DFT results

1. cubic Fe6Al2O (Fm-3m, no. 225): DFT (r2SCAN) (remark: doubtful; without LO-TO splitting) ω_max(Γ) 436 1/cm